Simulation summary

r2SCAN predicts that Ti5Si (space group Cmmm) (remark: without LO-TO splitting) has an ω_max(Γ) of 335 cm^-1.
r2SCAN gives ZrNi3Si2 (space group P6/mmm) (remark: doubtful; without LO-TO splitting) an ω_max(Γ) of 455 cm^-1.